Calculated properties

compound; space group; case; method; remark; CQ(²⁵Mg) [MHz]; ∫(ρ↑ − ρ↓) dV over the atom's Voronoi cell [electrons]
magnesium monoxide; Fm-3m; F–H complex (F_O–H_i), charge +1, spin 1/2, about C3v symmetry, nucleus: Mg with 1 H at 1.90 Å and 5 O at 1.99 to 2.16 Å, 1.9 Å from the atom with the most spin, mean of 3 alike; DD-PBE0 on HSE06 geometries; this charge is never the stable one; 4.57; 0.004